Calculated properties

gas-phase oxidative addition Cu(hfac) + CH3OH → CuH(CH3O)(hfac), hfac: hexafluoroacetylacetonate
functional: r2SCAN-D4//ωB97X-D3(BJ)
remark: the same calculation in ωB97M-V missed its lab check on transition metals' reaction enthalpies; a species has a lower, rearranged form
ΔH$_{rxn}$ at 298 K: 35.8 kJ/mol

gas-phase ligand exchange Ta(N(CH$_3$)$_2$)5 + SiH$_2$Cl$_2$ → TaH(N(CH$_3$)$_2$)4 + SiHCl$_2$N(CH$_3$)$_2$
functional: PBE0-D3(BJ)//ωB97X-D3(BJ)
remark: not checked against measurements
ΔH$_{rxn}$ at 298 K: -14.3 kJ/mol

the gas-phase insertion TiI4 + GeH2 → Ti(GeH2I)I3
functional: PBE0-D3(BJ)//ωB97X-D3(BJ)
remark: the same calculation in ωB97M-V missed its lab check on transition metals' reaction enthalpies; a species has a lower, rearranged form
ΔH$_{rxn}$ at 298 K: -127.5 kJ/mol

gas-phase reaction HfH$_3$I + H$_2$ → HfH$_4$ + HI
functional: CCSD(T)//ωB97X-D3(BJ)
remark: the same calculation in ωB97M-V missed its lab check on transition metals' reaction enthalpies
ΔH$_{rxn}$ at 298 K: 197.2 kJ/mol

the gas-phase protolysis Ti(OH)3Cl + H2O → Ti(OH)4 + HCl
functional: PW6B95-D3(BJ)//ωB97X-D3(BJ)
remark: the same calculation in ωB97M-V missed its lab check on transition metals' reaction enthalpies
ΔH$_{rxn}$ at 298 K: 33.9 kJ/mol

the gas-phase protolysis TaCp(CO)4 + N2H4 → Ta(NH2NH)(CO)4 + CpH
functional: PW6B95-D3(BJ)//ωB97X-D3(BJ)
remark: the same calculation in ωB97M-V missed its lab check on transition metals' reaction enthalpies
ΔH$_{rxn}$ at 298 K: 131.2 kJ/mol

gas-phase exchange PtH(CH$_3$)(cod) + AlH$_3$ = PtH$_2$(cod) + AlH$_2$(CH$_3$), cod: 1,5-cyclooctadiene
functional: PW6B95-D3(BJ)//ωB97X-D3(BJ)
remark: not checked against measurements
ΔH$_{rxn}$ at 298 K: -44.6 kJ/mol

the gas-phase protolysis Hf(N(CH3)2)3Cp + HCOOH → Hf(N(CH3)2)2(HCOO)Cp + HN(CH3)2
functional: r2SCAN-D4//ωB97X-D3(BJ)
remark: the same calculation in ωB97M-V missed its lab check on transition metals' reaction enthalpies
ΔH$_{rxn}$ at 298 K: -107.2 kJ/mol

ligand-exchange pathway from MoI$_4$ + SiH$_2$Cl$_2$ to MoHI$_3$ + SiHCl$_2$I in the gas phase
functional: r2SCAN-D4//ωB97X-D3(BJ)
remark: not checked against measurements
ΔH$_{rxn}$ at 298 K: 57.1 kJ/mol

the gas-phase abstraction W((CH3)3CN)2(N(CH3)2)2 + H → W((CH3)3CN)2(CH3NCH2)(N(CH3)2) + H2
functional: ωB97M-V//ωB97X-D3(BJ)
remark: this method missed its lab check on transition metals' reaction enthalpies
ΔH$_{rxn}$ at 298 K: -56.9 kJ/mol
reaction Gibbs energy Δ$_r$G at 100 °C and 1 bar: -69.9 kJ/mol
reaction Gibbs energy Δ$_r$G at 200 °C and 1 bar: -73.6 kJ/mol
reaction Gibbs energy Δ$_r$G at 300 °C and 1 bar: -77.4 kJ/mol
reaction Gibbs energy Δ$_r$G at 400 °C and 1 bar: -81.3 kJ/mol

gas-phase reaction PtF$_6$ + HCOOH → Pt(HCOO)F$_5$ + HF
functional: r2SCAN-D4//ωB97X-D3(BJ)
remark: the same calculation in ωB97M-V missed its lab check on transition metals' reaction enthalpies; strong spin-orbit coupling is left out
ΔH$_{rxn}$ at 298 K: -51.6 kJ/mol

gas-phase reaction MoI$_4$ + HCl → MoClI$_3$ + HI
functional: CCSD(T)//ωB97X-D3(BJ)
remark: the same calculation in ωB97M-V missed its lab check on transition metals' reaction enthalpies
ΔH$_{rxn}$ at 298 K: 17.1 kJ/mol

ligand-exchange pathway from SnCl$_2$ + Ga(CH$_3$)$_3$ to Sn(CH$_3$)Cl + Ga(CH$_3$)$_2$Cl in the gas phase
functional: r2SCAN-D4//ωB97X-D3(BJ)
remark: not checked against measurements
ΔH$_{rxn}$ at 298 K: 8.2 kJ/mol

the gas-phase protolysis Si(CH3)2(OCH3)2 + CH3OH → Si(CH3)(OCH3)3 + CH4
functional: CCSD(T)//ωB97X-D3(BJ)
ΔH$_{rxn}$ at 298 K: -118.1 kJ/mol

the gas-phase protolysis SiH3N(CH3)2 + CH3CH2OH → SiH2(N(CH3)2)(OCH2CH3) + H2
functional: PW6B95-D3(BJ)//ωB97X-D3(BJ)
ΔH$_{rxn}$ at 298 K: -104.9 kJ/mol

gas-phase reaction AlH(CH$_3$)$_2$ + CH$_3$SH → AlH(CH$_3$S)(CH$_3$) + CH$_4$
functional: CCSD(T)//ωB97X-D3(BJ)
ΔH$_{rxn}$ at 298 K: -115.3 kJ/mol

the gas-phase ligand exchange MoOCl3 + Al(N(CH3)2)3 → MoO(N(CH3)2)Cl2 + Al(N(CH3)2)2Cl
functional: PBE0-D3(BJ)//ωB97X-D3(BJ)
remark: not checked against measurements
ΔH$_{rxn}$ at 298 K: -88.4 kJ/mol

the gas-phase abstraction Sc(Me-amd)Cp2 + H → Sc(CH3NC(CH3)NCH2)Cp2 + H2, Me-amd: N,N'-dimethylacetamidinate
functional: r2SCAN-D4//ωB97X-D3(BJ)
remark: the same calculation in ωB97M-V missed its lab check on transition metals' reaction enthalpies
ΔH$_{rxn}$ at 298 K: -92.8 kJ/mol

gas-phase HCl addition to Ta((CH$_3$)$_3$CN)(N(CH$_3$)$_2$)3 forming Ta((CH$_3$)$_3$CNH)(N(CH$_3$)$_2$)3Cl
functional: PW6B95-D3(BJ)//ωB97X-D3(BJ)
remark: not checked against measurements
ΔH$_{rxn}$ at 298 K: -145.2 kJ/mol

the gas-phase protolysis Hf(OH)3Cl + H2O → Hf(OH)4 + HCl
functional: r2SCAN-D4//ωB97X-D3(BJ)
remark: the same calculation in ωB97M-V missed its lab check on transition metals' reaction enthalpies
ΔH$_{rxn}$ at 298 K: 41.7 kJ/mol

the gas-phase ligand exchange Zr(CH3)3Cl + Al(CH3)3 → Zr(CH3)4 + Al(CH3)2Cl
functional: PBE0-D3(BJ)//ωB97X-D3(BJ)
remark: not checked against measurements
ΔH$_{rxn}$ at 298 K: 42.5 kJ/mol

the gas-phase protolysis TaH3F2 + H2 → TaH4F + HF
functional: PW6B95-D3(BJ)//ωB97X-D3(BJ)
remark: the same calculation in ωB97M-V missed its lab check on transition metals' reaction enthalpies
ΔH$_{rxn}$ at 298 K: 223.0 kJ/mol

gas-phase ligand exchange Ru(CH3)Cp(CO)2 + Zn(C2H5)2 → Ru(C2H5)Cp(CO)2 + Zn(C2H5)(CH3)
functional: r2SCAN-D4//ωB97X-D3(BJ)
remark: not checked against measurements
ΔH$_{rxn}$ at 298 K: -17.1 kJ/mol

the gas-phase silylation RuOF4 + SiH2Cl2 → RuO(SiHCl2)F3 + HF
functional: r2SCAN-D4//ωB97X-D3(BJ)
remark: not checked against measurements; a species has a lower, rearranged form
ΔH$_{rxn}$ at 298 K: -70.5 kJ/mol

gas-phase oxidative addition Ru(dmbd)(CO)2 + GeH4 → RuH(GeH3)(dmbd)(CO)2, dmbd: 2,3-dimethylbutadiene
functional: r2SCAN-D4//ωB97X-D3(BJ)
remark: the same calculation in ωB97M-V missed its lab check on transition metals' reaction enthalpies; the bond is only partly broken in the product
ΔH$_{rxn}$ at 298 K: -104.4 kJ/mol

gas-phase reaction NiClF + HF → NiF$_2$ + HCl
functional: PW6B95-D3(BJ)//ωB97X-D3(BJ)
remark: the same calculation in ωB97M-V missed its lab check on transition metals' reaction enthalpies
ΔH$_{rxn}$ at 298 K: 49.1 kJ/mol

gas-phase addition W((CH3)3CN)2(N(CH3)2)2 + HCl → W((CH3)3CNH)((CH3)3CN)(N(CH3)2)2Cl
functional: ωB97M-V//ωB97X-D3(BJ)
remark: not checked against measurements
ΔH$_{rxn}$ at 298 K: -94.9 kJ/mol
reaction Gibbs energy Δ$_r$G at 100 °C and 1 bar: -32.3 kJ/mol
reaction Gibbs energy Δ$_r$G at 200 °C and 1 bar: -16.3 kJ/mol
reaction Gibbs energy Δ$_r$G at 300 °C and 1 bar: -0.5 kJ/mol
reaction Gibbs energy Δ$_r$G at 400 °C and 1 bar: 15.1 kJ/mol

gas-phase reaction TiH$_3$Cl + H$_2$ → TiH$_4$ + HCl
functional: PBE0-D3(BJ)//ωB97X-D3(BJ)
remark: the same calculation in ωB97M-V missed its lab check on transition metals' reaction enthalpies
ΔH$_{rxn}$ at 298 K: 202.9 kJ/mol

the gas-phase ligand exchange TaH3Cl2 + BH3 → TaH4Cl + BH2Cl
functional: PBE0-D3(BJ)//ωB97X-D3(BJ)
remark: not checked against measurements
ΔH$_{rxn}$ at 298 K: 107.6 kJ/mol

gas-phase reaction MoH2Cp2 + Si(NH2)(OSiH3)3 → MoH2(NH2)Cp + Si(OSiH3)3(cyclo[CHCHCHCHCH]), second reactant: a molecular model of an amino group on oxide; surface modeled: silicon oxynitride
functional: PW6B95-D3(BJ)//ωB97X-D3(BJ)
remark: not checked against measurements
ΔH$_{rxn}$ at 298 K: 258.4 kJ/mol

gas-phase silylation Ni(Me-amd)2 + Si2H6 → Ni(Me-amd)(SiH3) + SiH3N(C(CH3)(NCH3))(CH3), Me-amd: N,N'-dimethylacetamidinate
functional: ωB97M-V//ωB97X-D3(BJ)
remark: not checked against measurements
ΔH$_{rxn}$ at 298 K: 57.6 kJ/mol
reaction Gibbs energy Δ$_r$G at 100 °C and 1 bar: 39.3 kJ/mol
reaction Gibbs energy Δ$_r$G at 200 °C and 1 bar: 34.2 kJ/mol
reaction Gibbs energy Δ$_r$G at 300 °C and 1 bar: 29.0 kJ/mol
reaction Gibbs energy Δ$_r$G at 400 °C and 1 bar: 23.8 kJ/mol

the gas-phase addition MoOCl3 + SiH2Cl2 → Mo(SiH2ClO)Cl4
functional: r2SCAN-D4//ωB97X-D3(BJ)
remark: not checked against measurements
ΔH$_{rxn}$ at 298 K: -28.8 kJ/mol